Computed values

With PBE, we obtain for Mg substituting for Sb (MgSb) in pyrargyrite (Ag₃SbS₃) (site fraction 1/4) an energy of substitution of -1.0 eV.

Calculations on corundum-type Rh₂O₃ with HSE06 yield a computed min. direct gap of 2.628 eV. Experiment gives Rh2O3 (III, Pbca) a band gap of 1.2 eV.

With MACE-MPA-0 (machine-learned potential), we obtain for a neutral Si vacancy (next to 2 Ni, 4 Pt and 4 Si) in PtNiSi2 (space group P4mm) (32-atom cell, from the pure elements) a defect formation enthalpy ΔH_f of 0.9 eV.

Calculations on S substituting for Cl (SCl) in tetragonal LaOCl (space group P4/nmm, tetragonal) (site fraction 1/16) with r²SCAN (remark: doubtful) yield a maximum local spin moment of 0.673 Bohr magnetons.